DFT results

With PBEsol on HSE06 geometries, we obtain for Nb_{Zr}–F_{i} in m-ZrO2 (charge -1, spin 1/2, about C1 symmetry, nucleus: Zr with 7 O at 2.05 to 2.30 Å, 3.38 Å from the atom with the most spin) (remark: not checked against measurements) an e²qQ/h (⁹¹Zr) of -33.8 MHz.

With HSE06, we obtain for Al on Zr's site next to Ta on Hf's site in HfZrO4 (Pc) (polar orthorhombic phase, Hf and Zr in alternate (001) planes, charge -1, spin 1/2, about C1 symmetry, nucleus: Zr with 7 O at 2.05 to 2.31 Å, 3.43 Å from the atom with the most spin) (remark: not checked against measurements) an e²qQ/h (⁹¹Zr) of 19.7 MHz and a ηQ of 0.64.